{"formula": "excess Cu atom in non-crystalline Sc2O3", "case": "in charge state +1, mean value across supercells", "xc": "HSE06 on r²SCAN geometries", "remark": "not checked against measurements; a learned potential made the glass", "barrier for 10 Å migration out of its deepest site [eV]": 1.47}